DFT results

Pu3ThCs2O12 (space group R-3, rhombohedral) by r²SCAN+U -> electrons per atom (filled shells, Pu 6d) 1.6, band centre from the valence band top (filled shells, Pu 6d) -3.62 eV, electrons per atom (filled shells, Pu 5f) 4.7, band centre from the valence band top (filled shells, Pu 5f) -2.01 eV, electrons per atom (filled shells, O 2p) 4.5, band centre from the valence band top (filled shells, O 2p) -2.58 eV
Sr4GeS5 (space group I4, tetragonal) by r²SCAN+rVV10 -> electrons per atom (filled shells, Ge 4s) 1.9, band centre from the valence band top (filled shells, Ge 4s) -5.90 eV, electrons per atom (filled shells, Ge 4p) 1.8, electrons per atom (filled shells, S 3p) 5.3, band centre from the valence band top (filled shells, S 3p) -1.60 eV